DFT results

## Y2FeAgC (space group P4/mmm)
r2SCAN+SOC results
MAE per unit volume: -0.14 MJ/m³
magnetocrystalline anisotropy (MCA): -0.084 meV per magnetic atom